DFT results

| compound | symmetry | theory | remark | K4InBr5–K4InCl5 mixing energy (I4/m endmembers as reference) [meV per atom] |
|---|---|---|---|---|
| K4InBr2Cl3 | C2/m | vdW-DF2 | doubtful: it includes the strain energy of another functional's geometry | 5.768 |